First-principles data

Crystal & Case & Method & Remark & Shortest bond length Ir-Ir [Å] & Longest bond length Ir-Ir [Å] & Bond length Ir-Al (to the adsorbate) [Å] \\
\hline
Ir(111), with a quarter layer of O in fcc hollows (2×2) & surface Ir atom (bonded to 9 Ir, and to Al of the adsorbate; 1.2 Å below the adsorbate-free surface's top heavy atom) beside reacted AlMe2(OiPr) (split into C4H10AlO (on Ir and O) and CH3 (on O)), coverage 0.98 per nm² & r2SCAN+rVV10 & other products may be lower & 2.66 & 2.74 & 2.49 \\